Calculated properties

## low-density non-crystalline InGaZnO4 (mass density 5.53 g/cm³), Zn atom (neighbours O at 1.90, 2.05, 2.24 and 2.30 Å; H at 1.66 Å; nearest metal In at 3.07 Å; 1.66 Å from the defect) at interstitial H (charge -1; as H on metal; nearest metals Zn at 1.7 Å, In at 1.9 Å, Zn at 3.0 Å, Ga at 3.3 Å and Ga at 3.5 Å)
LAK on r²SCAN geometries results
remark: such values missed their lab check; a learned potential made the glass; usually not the lowest form at this charge; the sign means little, as η is near 1
quadrupole coupling C_Q of ⁶⁷Zn: -20.0 MHz
field-gradient asymmetry η: 0.98